DFT results

| Formula | Symmetry | System | Method | Remark | Result |
|---|---|---|---|---|---|
| (001) RbBiZnTe₃ surface | Cmcm, orthorhombic | - | r2SCAN+rVV10 | - | surface energy per unit area 0.36 J/m^2 |
| Li₂Ti₃O₇ (lithium trititanate) | P2₁/m, monoclinic | - | the study of doping limits (r2SCAN, against HSE06's band edges) | - | n-type Fermi-level limit below EC 0.40 eV; p-type doping limit above the VBM 2.31 eV |
| Hf3Al3C | Fd-3m | - | r2SCAN | - | calculated bandgap 0.00 eV |
| BeGeN2 | Pna21 | - | derived from HSE06, and from the study of doping limits (r2SCAN, against HSE06's band edges) | - | energy span from the hole-doping limit to the electron-doping limit 2.08 eV |
| Sr₂OTe | P4/nmm, tetragonal | - | r2SCAN | - | crystallographic density Dx 4.24 g/cm3; energy relative to the most stable decomposition products 254 meV atom⁻¹; atomization energy per atom 4.42 eV per atom |
| (001) Ho₂Nb₃Si₄ surface | P2₁/c, monoclinic | - | r2SCAN | - | work function Φ 3.42 eV |
| chalcopyrite BeSnAs₂ | I4̄2d, tetragonal | - | HSE06 | - | volume 22.1 A^3/atom |
| Ba₃Bi₂MgO₉ | P6₃/mmc, hexagonal | - | HSE06 | - | calculated Eg^dir 2.97 eV |
| (100) thiospinel copper cobalt sulfide surface | - | - | RPBE | on (100), next to Co and S | RPBE activation energy for H₂ dissociation from the gas phase 0.763 eV; ETS for H₂ dissociation in RPBE 0.76 eV; RPBE dissociative adsorption energy of H₂ (adjacent fragments) 0.31 eV |
| Y₃Au | Pnma, orthorhombic | - | r2SCAN | - | shear modulus G 21 GPa; Young's modulus E 56 GPa |
| NbIrZn | Pnma, orthorhombic | - | r2SCAN | - | volume 15.5 A^3/atom |
| Mn₅Pd₁₀In₄Sb | R3̄m, rhombohedral | neutral vacant indium site (Va_In) | r2SCAN | - | vacancy-induced Δμ_tot 0.30 μ_B |